Task: estimate the r2SCAN result for PtCuO₂ in P2/m.
Answer: average Cu-site bond length (2 nearest neighbors) 1.912 Å

Q: What does rev-vdW-DF2 give for MoSnS₂Se₂ in R3m (external pressure of 3 GPa)?
A: The mean density of states in a window of roughly ±0.2 eV centred on EF is 0.300 states/eV per atom.

Task: estimate the HSE06 result for BaPbAu2As2 in P-3m1 (+0.8% biaxial strain in the (11-20) plane).
Answer: theoretical band gap Eg 0.00 eV

Q: What does r2SCAN give for Zr₄HfTaMo₂C₈ in C2/m?
A: The mean density of states in a window of roughly ±0.4 eV centred on EF is 0.327 states/eV per atom.

Q: What does PBEsol give for Cu₃I₂ClBr₆ in C2/m?
A: The theoretical band gap Eg is 0.00 eV.

Q: What does rev-vdW-DF2 give for C₂H₄O₂SSe in Pc (external pressure of 3 GPa)?
A: The directionally averaged hole effective mass (harmonic mean) is 1.272 m₀.

Q: What does PET-OMat-S+D3(BJ) (machine-learned potential) give for C₄H₁₀S in P1 (remark: doubtful: it relaxed to a cell whose proportions differ from the given one's by over 8%)?
A: The E_form is -0.22 eV/atom.

Q: What does r2SCAN+D3(BJ) give for vanadium(IV) fluoride in P2₁/c (AFM, alternating (001) planes)?
A: The maximum spin magnetic moment on a single atom is 0.974 μ_B and the ΔE with respect to the FM-initialized state is -8.16 meV per V atom.

Q: What does WC give for zinc blende magnesium selenide (applied [001]–[110] shear of +3.38%)?
A: The theoretical band gap Eg is 2.35 eV.
As measured, unstrained MgSe (zinc blende, F-43m) has a band gap of 4.05 eV (300 K).

Task: estimate the PET-OMat-S (machine-learned potential) result for La₄Co₄AlGa in C2.
Answer: E_form -0.27 eV/atom

Q: What does HSE06 give for La₃CuZrS₇ in P6₃ (+2.4% biaxial strain parallel to (101̄0))?
A: The volume per atom is 24.4 Å^3/atom.

Q: What does MEAM (force field) give for C3Si7 in Cm (+2.4% biaxial strain in the (001) plane)?
A: The ΔE vs. the undeformed cell is 12.50 meV/atom and the average in-plane stress (tensile positive) is 5.781 GPa.

Task: estimate the r2SCAN+D3(BJ) result for SbAlCl6 in C2/m (+1% biaxial strain in the (010) plane).
Answer: theoretical lowest direct bandgap 3.922 eV

Q: What does r2SCAN+D3(BJ) give for P₄Te₃ in R3̄m?
A: The density is 5.398 g/cc, the average distance from each atom to its closest neighbor is 2.632 Å, the lattice constant a is 3.778 Å, the length of lattice vector c is 75.65 Å and the average distance from the P site to its first coordination shell is 2.649 Å.

Q: What does SOGGA give for Fe₃Ni in Immm (external pressure of 4 GPa)?
A: The magnetic moment is 2.04 Bohr magnetons per atom.

Q: What does rMS-RPBEl give for SnSi₇C₂ in Imm2?
A: The theoretical band gap Eg is 0.00 eV.

Q: What does r2SCAN give for Y₄SiPTeSe in Imma (C2/m-ordered, unlike-pair fraction 100%)?
A: The volume per atom is 25.6 Å^3/atom.

Task: estimate the r2SCAN result for LaAlSiO in P63mc.
Answer: theoretical lowest direct bandgap 1.145 eV

Task: estimate the PET-OMAD-S (machine-learned potential) result for AuCu₂Al in F4̄3m.
Answer: volume per atom 13.5 Å^3/atom

Task: estimate the r2SCAN result for Ba2FePtO6 in Fm-3m.
Answer: volume per atom 13.0 Å^3/atom

Q: What does revTPSS give for MgSc2Fe in P4/mmm (-2% biaxial strain in the (001) plane)?
A: The volume per atom is 18.6 Å^3/atom.

Q: What does vdW-DF-cx give for CrMoB₈ in Pmn2₁ (external pressure of 8 GPa)?
A: The mean density of states in a window of roughly ±0.4 eV centred on EF is 0.109 states/eV per atom.

Task: estimate the r2SCAN result for PdAgCuO₄ in Imma.
Answer: lattice constant a 5.607 Å, b 6.176 Å, length of lattice vector c 9.570 Å, density 6.851 g/cc, average distance from each atom to its closest neighbor 1.992 Å and shortest bond length from Cu to its first coordination sphere 1.913 Å

Task: estimate the PET-OMAD-S+D3(BJ) (machine-learned potential) result for Ga₅Al₂As₅Sb₂ in R3m (under uniaxial strain of +1.5% in the [0001] direction).
Answer: ΔE vs. the undeformed cell 1.874 meV/atom and uniaxial stress (+ tensile, − compressive) 1.677 GPa